crystal & symmetry & system & theory & remark & highest optical phonon frequency at Γ [cm-1] \\
\hline
IrSi$_{2}$ & Fm$\bar{3}$m & under uniaxial strain of +2.4% in the [001] direction, other dimensions fixed & GGA-PBEsol & without LO-TO splitting & 303 \\